Computed values

Compound & System & Method & N(E) within ~0.4 eV of E_F [states/eV per atom] & Near-E_F spin polarization [%] & Maximum site-projected spin moment [μB] \\
\hline
α-dicobalt silicide & spins ferromagnetic & WC & 0.997 & -6.20 & 0.349 \\